Simulation summary

According to HSE06, the (101) face of Ca5MnO6 (C2/m) (top layer Ca5MnO6, then Ca5MnO6, from the bulk band edges) has an electron affinity (EA) of -0.28 eV.
According to r²SCAN, the (01-12) surface of delafossite CuInO2 (R-3m) (ending in O over CuIn, from the bulk band edges) has an electron affinity (EA) of 4.23 eV.
At the r²SCAN level, the (211) face of Li4Ga3Si3O12Br sodalite (top layer O (out of LiO), then a half layer of Li and O, from the bulk band edges) shows an electron affinity (EA) of 3.24 eV.
At the r²SCAN level, the (110) face of Ca5Te3O14 (Cmce) (top layer Ca, then a half layer of Ca2O2 and O, from the bulk band edges) shows an electron affinity (EA) of 2.94 eV.
According to HSE06, the (100) face of Sb6O7(SO4)2 (Ccc2) (top layer O, then O, S, SbO, O, O, O, Sb, Sb and O, from the bulk band edges) has an electron affinity (EA) of 4.28 eV.
According to HSE06, the (101) face of Zn2SnGeP4 (I-4) (top layer Zn, then P, from the bulk band edges) has an electron affinity (EA) of 3.54 eV.
According to r2SCAN+rVV10, the (001) surface of RbCdBr3 (Pnma) (ending in Br over Rb, from the bulk band edges) has an electron affinity (EA) of 3.01 eV.
At the r²SCAN level, the (111) face of MgTiIrAl (F-43m) (top layer a half layer of Mg, then Al, from the bulk band edges) shows an electron affinity (EA) of 2.28 eV.
According to r²SCAN, the (10-11) face of Ag6VF12 (R-3) (top layer AgF2, then Ag, from the bulk band edges) has an electron affinity (EA) of 6.15 eV.
At the r²SCAN level, the (110) face of parakeldyshite (Na2ZrSi2O7) (top layer O, then Na, from the bulk band edges) shows an electron affinity (EA) of 1.00 eV.
At the HSE06 level, the (001) face of C12H12Cl4Cu2N6 (C2/c) (top layer H, then CH, H (out of CuH), C (out of C2H), C, Cl, N, C (out of CCl), CH (out of C2H), Cu (out of CuH), C and NH2Cl, from the bulk band edges) shows an electron affinity (EA) of 3.03 eV.
At the r²SCAN level, the (10-10) face of 6H-ZnSe (top layer a half layer of ZnSe, then ZnSe, from the bulk band edges) shows an electron affinity (EA) of 4.14 eV. Experimentally, ZnSe (cubic, F-43m) has an electron affinity of 4.09 eV.
At the HSE06 level, the (001) face of EuBi2O4Br (P4/mmm) (top layer a half layer of Br, then Bi, from the bulk band edges) shows an electron affinity (EA) of 5.20 eV.
At the HSE06 level, the (100) face of Ca4Al2Si2O11 (C2) (top layer a half layer of O, then Ca, from the bulk band edges) shows an electron affinity (EA) of 1.23 eV.
According to r2SCAN+rVV10, the (0001) face of 2H-MoS2 (top layer S, then Mo, from the bulk band edges) has an electron affinity (EA) of 4.47 eV. Experiment gives MoS2 (P63/mmc) an electron affinity of 4 eV.
According to HSE06, the (010) surface of TiNb2O7 (Cm) (ending in TiNb2O7 over TiNb2O7, from the bulk band edges) has an electron affinity (EA) of 4.79 eV.
According to HSE06, the (010) face of AgCuTiTe3 (C2/m) (top layer AgCuTiTe3, then AgCuTiTe3, from the bulk band edges) has an electron affinity (EA) of 4.76 eV.
According to r2SCAN+rVV10, the (10-13) face of InGeSe3 (P-31m) (top layer Se, then Se, Ge (out of GeSe), Se (out of GeSe), In, Se and Se, from the bulk band edges) has an electron affinity (EA) of 4.96 eV.
According to HSE06, the (001) face of Mg7NiO8 (P4/mmm) (top layer Mg2O2, then Mg2O2 and MgNiO2, from the bulk band edges) has an electron affinity (EA) of 0.35 eV.
According to HSE06, the (210) face of cubic ThP2O7 (top layer a half layer of ThO, then O, from the bulk band edges) has an electron affinity (EA) of 1.28 eV.
According to r2SCAN+rVV10, the (10-10) face of Mg4CdTe5 (P3m1) (top layer Mg5Te5, then Mg3Cd2Te5, from the bulk band edges) has an electron affinity (EA) of 3.68 eV.
At the HSE06 level, the (100) face of La2OSe2 (Pnma) (top layer Se, then La, from the bulk band edges) shows an electron affinity (EA) of 2.44 eV.
At the r²SCAN level, the (100) surface of In3(PO4)2 (I-43d) (ending in half a plane of O over P, 2 O, 3 In, 2 O, P, 4 O and P, from the bulk band edges) shows an electron affinity (EA) of 3.49 eV.
According to HSE06, the (100) face of Rb3Tm2Cu4Br13 (Pn-3) (top layer Br (out of Rb3Br5), then 2 Cu, from the bulk band edges) (remark: 4f levels left out) has an electron affinity (EA) of 2.94 eV.
According to HSE06, the (001) face of Fe3Al2Si3 (P-1) (top layer Si, then Fe, from the bulk band edges) has an electron affinity (EA) of 3.38 eV.
At the HSE06 level, the (100) face of Mn2Sn3O8 (C2/m) (top layer Mn, then 2 O, from the bulk band edges) shows an electron affinity (EA) of 3.56 eV.
According to HSE06, the (011) face of C6H6CuN5 (Pmmn) (top layer 3 H (out of CuH5), then C, N (out of C2NH), C, C2H (out of C2NH), 2 N, N, a half layer of C, CuH2 (out of CuH5) and C, from the bulk band edges) has an electron affinity (EA) of -0.03 eV.
At the HSE06 level, the (101) face of CaNiP2O7 (P-1) (top layer 2 O, then Ni, from the bulk band edges) shows an electron affinity (EA) of 3.09 eV.
According to r2SCAN+U, the (110) surface of MnF4 (I41/a) (ending in 2 F over half a plane of F, half a plane of F and 2 Mn, from the bulk band edges) has an electron affinity (EA) of 8.73 eV.
At the HSE06 level, the (100) surface of K2AgBi (Cmcm) (ending in K over AgBi, from the bulk band edges) shows an electron affinity (EA) of 1.02 eV.
According to HSE06, the (0001) surface of K2PbCr2O8 (R-3m) (ending in K over 3 O, from the bulk band edges) has an electron affinity (EA) of 1.89 eV.
According to r²SCAN, the (011) face of SrGeOSe2 (P2_12_12_1) (top layer Sr, then Se, from the bulk band edges) has an electron affinity (EA) of 1.60 eV.